First-principles data

Ta(CH3O)2 on Si-terminated TaSi2(10-12) by r2SCAN+rVV10//rev-vdW-DF2 (remark: the same calculation in rev-vdW-DF2 missed its lab check) → formation energy taking Ta(s), CH4(g), H2O(g) and H2(g) as the reference states -0.43 eV
interstitial hydrogen in low-density amorphous InGaZnO4 (4.75 g/cm³), mean over sites, Fermi level at the conduction band minimum, against ½H2 by HISS (remark: a learned potential made the glass; not checked against measurements) → formation energy of the defect in the +1 charge state -0.21 eV, formation energy in charge state -1 (hydride configurations only for charge -1) 0.39 eV
NH2 adsorbed on Ru(0001) precovered with 2.9 tmm per nm², 1.02 nm² cell, tmm: trimethylenemethane by rev-vdW-DF2 (remark: this method missed its lab check on clean surfaces) → E_f (vs. NH3(g), H2(g)) -0.25 eV, change in adsorbate binding energy from the clean surface (positive = weakened, negative = strengthened) 0.50 eV
surface-bound SiIOH on silicon-terminated tetragonal MoSi2(112) by rev-vdW-DF2 (remark: this method missed its lab check) → formation energy ΔEf with respect to gaseous H2O, SiH4, HI and H2 -2.31 eV